Simulation summary

Formula & Method & Remark & Thermodynamic threshold energy at 0 K [eV] \\
\hline
the gas-phase dissociative electron attachment e⁻ + MoO2(NH2)2 → MoO2(NH2)⁻ + NH2 & r2SCAN-D4//ωB97X-D3(BJ) & not checked against measurements & 2.36 \\